[DFT (PBEsol)] Ga2SSe2 (space group Imm2), arsenic incorporated on the selenium sublattice (As(Se)), substitution level 1/18: energy of substitution = 1.6 eV
[DFT (r2SCAN)] intermetallic MgPd2Cu (space group P4/mmm), neutral carbon at an interstitial site (C(i)), calculated in a cell of 32 atoms: largest displacement of a host atom = 0.257 angstrom
[DFT (PBEsol)] Pd2TeSe6 (space group P-31m), (0001) surface, 4.8 Å film: VBM depth below vacuum = 5.3 eV
[DFT (PBEsol)] vanadium molybdenum oxide (V2MoO6) (space group P4_2/mnm), (100) surface plane, 7.0 Å thick film: density of states within about 0.2 eV of the Fermi energy = 0.476 states/eV per atom, DOS spin polarization near E_F = 33.90 %, largest on-site spin moment = 1.007 μ_B
[hybrid DFT (HSE06)] BiSb5Te8 (space group Immm): volume = 33 Å^3/atom
[HISS] Mg2HgZn2Te5 (space group Imm2): computed minimum direct band gap = 2.103 eV, m_h* (harmonic average over directions) = 0.389 mₑ
[mBJ] GeSi3 (space group Cmcm), biaxially strained by +2.4% in the (010) plane: computed largest energy gap near the Fermi level = 0.823 eV, computed energy separation between the highest filled and lowest empty states = 0.823 eV
[DFT (PBEsol)] γ-sodium molybdate, niobium incorporated on the molybdenum sublattice (Nb(Mo)), substitution level 1/4: energy of substitution = 1.1 eV